Hf4MnFe3 (space group P4/mmm); PBEsol+DMFT; largest lasting magnetic moment of any d shell in the paramagnetic regime: 0.540 Bohr magnetons; maximum equal-time d-shell moment: 1.902 Bohr magnetons; m*/m_band: 1.453
SrPt2GeSi (space group P4/nmm); r²SCAN; unit cell dimension a: 4.360 angstrom; c: 9.977 angstrom; mass density: 10.13 g/cm^3; average nearest-neighbor distance: 2.643 angstrom; mean bond length at the Ge site for 4-fold coordination: 2.560 angstrom
GaAlSeS (space group P3m1); LDA; calculated electronic band gap: 1.41 eV
Ir2CoNi (space group I-4m2); r²SCAN; unit cell dimension a: 3.621 angstrom; c: 7.491 angstrom; mass density: 16.98 g/cm^3; average nearest-neighbor distance: 2.561 angstrom; mean bond length at the Co site for 12-fold coordination: 2.590 angstrom